[r²SCAN+U+rVV10] Rb2CoCl5 [P2/m]: Bader volume averaged over Rb sites = 27.3 Å3, Bader volume averaged over Co sites = 9.3 Å3, Bader volume averaged over Cl sites = 29.5 Å3
[DFT-r2SCAN] BaPt4Sn4 [P42/n]: Bader volume averaged over Ba sites = 30.1 Å3, Bader volume averaged over Pt sites = 27.3 Å3, Bader volume averaged over Sn sites = 20.0 Å3